Calculations on GdNb3Mo2H4 (P4/mmm) with DFT-r2SCAN yield a rigidity modulus of 63 GPa and an elastic modulus of 170 GPa.

With DFT-r2SCAN, we obtain for Mg2Ti2NbN5 (I41/a) (no spin) a rigidity modulus of 172 GPa and an elastic modulus of 417 GPa.

With DFT-r2SCAN, we obtain for Rb2TaBr6Cl (Fd-3m) a rigidity modulus of 3 GPa and an elastic modulus of 9 GPa.

With r2SCAN+rVV10, we obtain for PdAu2O4 (Immm) a rigidity modulus of 33 GPa and an elastic modulus of 89 GPa.

Calculations on RbVS2 (C2/c) with r2SCAN+rVV10 yield a rigidity modulus of 10 GPa and an elastic modulus of 26 GPa.

With DFT-PBE, we obtain for Cu3Au-type HfRh3 a rigidity modulus of 115.1 GPa and an elastic modulus of 294 GPa.

With DFT-r2SCAN, we obtain for Eu2BeSi3 (Imm2) a rigidity modulus of 60.9 GPa and an elastic modulus of 143 GPa.

Calculations on TiCrGe (P-62m) with DFT-PBE yield a rigidity modulus of 69 GPa and an elastic modulus of 177 GPa.

Calculations on SrYbAg2Sb2 (P3m1) (spin-restricted) with DFT-r2SCAN yield a rigidity modulus of 28 GPa and an elastic modulus of 70 GPa.

With DFT-r2SCAN, we obtain for Fe2VGa (Fm-3m) a rigidity modulus of 97 GPa and an elastic modulus of 242 GPa.

With DFT-r2SCAN, we obtain for GdAgGe (P-62m) a rigidity modulus of 53 GPa and an elastic modulus of 132 GPa.

With DFT-PBE, we obtain for antifluorite sodium telluride a rigidity modulus of 11 GPa and an elastic modulus of 28 GPa.

With r2SCAN+U, we obtain for Al7CrO10(OH)4 (P1) a rigidity modulus of 147 GPa and an elastic modulus of 357 GPa.

With DFT-r2SCAN, we obtain for ScPd2CuAu6 (Cmmm) a rigidity modulus of 34 GPa and an elastic modulus of 94 GPa.

With DFT-r2SCAN, we obtain for Eu4Bi2O (I4/mmm) a rigidity modulus of 28.6 GPa and an elastic modulus of 71 GPa.

Calculations on Eu3InO (Pm-3m) with DFT-r2SCAN yield a rigidity modulus of 30 GPa and an elastic modulus of 75 GPa.

Calculations on NiPd3Pt2Si3 (Amm2) with DFT-PBE yield a rigidity modulus of 57 GPa and an elastic modulus of 155 GPa.

Calculations on SrBeGe (P63/mmc) with DFT-r2SCAN yield a rigidity modulus of 49 GPa and an elastic modulus of 114 GPa.

Calculations on La3Sb2Te (Immm) with DFT-r2SCAN yield a rigidity modulus of 32 GPa and an elastic modulus of 81 GPa.

With DFT-r2SCAN, we obtain for ScTaN2 (P63/mmc) a rigidity modulus of 211 GPa and an elastic modulus of 511 GPa.

With r2SCAN+rVV10, we obtain for Rb2AuBr (Fm-3m) a rigidity modulus of 12 GPa and an elastic modulus of 29 GPa.

Calculations on ThNiSn (Pnma) with DFT-r2SCAN yield a rigidity modulus of 45 GPa and an elastic modulus of 116 GPa.

With r2SCAN+U, we obtain for NiAlCrO4 (Imma) a rigidity modulus of 103 GPa and an elastic modulus of 267 GPa.

Calculations on ThIF3 (P21/m) with r2SCAN+rVV10 yield a rigidity modulus of 14.3 GPa and an elastic modulus of 38.2 GPa.

With DFT-r2SCAN, we obtain for NpNi (Fd-3m) (spin-restricted) a rigidity modulus of 56.7 GPa and an elastic modulus of 156 GPa.

With r2SCAN+rVV10, we obtain for K2LiScBr6 (Fm-3m) a rigidity modulus of 13 GPa and an elastic modulus of 34 GPa.

With DFT-r2SCAN, we obtain for Ba2Yb(BO3)2 (C2/m) a rigidity modulus of 39 GPa and an elastic modulus of 103 GPa.

With DFT-r2SCAN, we obtain for RhGeS (P21/c) a rigidity modulus of 86 GPa and an elastic modulus of 215 GPa.

Calculations on BaLaTi2O6 (Fm-3m) with DFT-PBE yield a rigidity modulus of 95.7 GPa and an elastic modulus of 243 GPa.

Calculations on TiTa2Be2 (P4/mbm) with DFT-r2SCAN yield a rigidity modulus of 95.6 GPa and an elastic modulus of 241 GPa.

Calculations on Rb6Mn7F20 (C2/m) with r2SCAN+U yield a rigidity modulus of 28 GPa and an elastic modulus of 74 GPa.

With DFT-r2SCAN, we obtain for KCuNpS3 (Cmcm) a rigidity modulus of 20.5 GPa and an elastic modulus of 52 GPa.